ZrFe₄P₂ (#136) / DFT-PBEsol (remark: the magnetic order is undecided) / net moment 0.14 μB per atom